compound & symmetry & case & method & formation enthalpy [eV] \\
\hline
Ag2 Al1 & Cm & neutral $\mathrm{V_{Ag}}$ (site 3 of 4), Al-rich limit, 36-atom supercell & PBEsol & 0.76 \\